DFT results

LDA run on orthorhombic In2Al2N3P (Pmm2), -1.5% uniaxial strain along [100] finished: density of states within about 0.2 eV of the Fermi level = 0.092 states/eV per atom, energy relative to the unstrained cell = 1.686 meV/atom, uniaxial stress, positive in tension = -2.285 GPa
GGA-PBE run on InSe (P63/mmc), on the lattice of InTe finished: density of states within about 0.2 eV of the Fermi level = 0.470 states/eV per atom